Calculated properties

## CdAl4As4Se (R3m)
r2SCAN meta-GGA results
ab-plane hole mass: 0.54 m_e
hole mass parallel to the c-axis: 3.2 m_e

## Pd8SnGe2 (Immm)
r2SCAN meta-GGA results
4s-projected electron count per Ge site in the occupied bands: 1.4
normalized first moment of the occupied Ge 4s projected density of states about E_F: -9.35 eV
4p-projected electron count per Ge site in the occupied bands: 2.7
normalized first moment of the occupied Ge 4p projected density of states about E_F: -4.20 eV

## SrNi2Ir (R3m)
r2SCAN meta-GGA results
perceptual lightness L*: 79
CIE 1976 a* coordinate: 1
CIELAB yellow-blue coordinate b*: 3
CIELAB chroma: 4

## Ca3Ni3Al (Cmcm)
r2SCAN meta-GGA results
bulk modulus B: 60 GPa

## BaFe2As2 (I4/mmm)
r2SCAN meta-GGA results
4p-projected electron count per As site in the occupied bands: 4.4
normalized first moment of the occupied As 4p projected density of states about E_F: -3.26 eV

## PaOSeI (R3m)
r²SCAN+rVV10 results
E_above_hull: 0.0 meV per atom
atomization energy per atom: 5.72 eV atom⁻¹
mass density: 7.75 g/cm3
formation energy with SOC: -2.269 eV atom⁻¹

## V2MoRh (P4/mmm)
r2SCAN meta-GGA results
bare Drude plasma energy: 4.79 eV
lowest principal unscreened plasma frequency: 4.72 eV
position of the lowest plasmon resonance: 10.87 eV
quasi-static Q_LSPR (−ε_1/ε_2) at 633 nm: 0.23
fraction of incident sunlight absorbed by an opaque specimen: 34 %
fraction of daylight transmitted by a 10-nm-thick film: 13 %

## Ba2RhN (P4/mmm)
r²SCAN+rVV10 results
ε_2 at 0.5 eV excluding the intraband (Drude) term: 18
ε_2 at 0.75 eV excluding the intraband (Drude) term: 15
ε_2 at 1 eV excluding the intraband (Drude) term: 6.4
ε_2 at 1.25 eV excluding the intraband (Drude) term: 7.4
ε_2 at 1.5 eV excluding the intraband (Drude) term: 13
ε_2 at 2 eV excluding the intraband (Drude) term: 13

## Hf2ZrPd3 (Cmmm)
r2SCAN meta-GGA results
plasma frequency: 4.53 eV
rms electron group velocity at E_F: 4.05 ×10⁵ m/s
bulk resistivity × electron mean free path: 10.5 ×10⁻¹⁶ Ω m²
minimum plasma energy ħω_p: 3.69 eV
largest principal plasma frequency: 5.55 eV
ρλ along the most favorable axis: 7.18 ×10⁻¹⁶ Ω m²

## Y2Ir2Ga3 (C2/m)
r2SCAN meta-GGA results
ε_2 at 3 eV excluding the intraband (Drude) term: 14
ε_2 at 5 eV excluding the intraband (Drude) term: 8.5

## Rb2K3NaBr6 (C2/m)
r²SCAN+rVV10 shifted to the HSE06 gap results
direct absorption onset at α = 1 μm⁻¹: 5.51 eV
calculated energy difference ΔE (absorption onset minus band gap): 0.03 eV
direct absorption onset at α = 10 μm⁻¹: 6.27 eV
direct optical absorption coefficient α at λ = 589 nm: 0.00 per μm
theoretical maximum power conversion efficiency of a 0.5 μm thick solar cell from direct absorption: 0.0 %

## V3B4 (Immm)
r2SCAN meta-GGA results
plasma frequency: 4.87 eV
rms electron group velocity at E_F: 4.51 ×10⁵ m/s
bulk resistivity × electron mean free path: 9.66 ×10⁻¹⁶ Ω m²
minimum plasma energy ħω_p: 4.62 eV
largest principal plasma frequency: 5.24 eV
ρλ along the most favorable axis: 8.10 ×10⁻¹⁶ Ω m²

## LiPO2F2 (C2/c)
r²SCAN shifted to the HSE06 gap results
direct absorption onset at α = 1 μm⁻¹: 8.40 eV
calculated energy difference ΔE (absorption onset minus band gap): 0.55 eV
direct absorption onset at α = 10 μm⁻¹: 9.70 eV
direct optical absorption coefficient α at λ = 589 nm: 0.00 per μm
theoretical maximum power conversion efficiency of a 0.5 μm thick solar cell from direct absorption: 0.0 %

## GdNiZn (P-62m)
r2SCAN meta-GGA results
bulk modulus B: 91 GPa

## MoNi3Pd3 (P63/m)
r2SCAN meta-GGA results
main component V_zz of the EFG tensor at Mo: -1.73 ×10²¹ V/m²
EFG asymmetry parameter η at the Mo site: 0.00
size of the Mo NMR quadrupolar coupling C_Q: 0.919 MHz
highest nuclear quadrupole resonance frequency of molybdenum: 0.276 MHz
main component V_zz of the EFG tensor at Ni: -2.56 ×10²¹ V/m²
EFG asymmetry parameter η at the Ni site: 0.93

## BaPdAl3 (Cmcm)
r2SCAN meta-GGA results
remark: metallic, and in good metals electrons carry most of the heat
bulk/shear modulus ratio: 1.85
speed of longitudinal sound waves: 4.82 km/s
shear-wave speed c_s: 2.70 km/s
v_m: 3.01 km/s
Debye temperature (Θ_D): 318 K
minimum lattice thermal conductivity κ_min: 0.72 W/(m·K)